## organosilicate glass (SiCOH) with 25% of its bridges as Si-CH2-Si (Si32C16O48H32 model), one Xe atom, at the bottleneck of one simulation cell, in a ring of 11 Si, 3 C and 8 O atoms, centered 1.23 Å from the nearest atom of the unperturbed glass, shortest contact Xe–H 2.44 Å
r²SCAN+rVV10 results
remark: not checked against measurements; the glass is a bond-switching model
permeation activation energy EP (maximum along the most favorable pathway through the glass, measured from the free gas): 2.38 eV
diffusion activation energy ED (maximum along the most favourable pathway through the glass, measured from the most stable site): 2.78 eV
ZPE-corrected minus uncorrected permeation barrier: 0.01 eV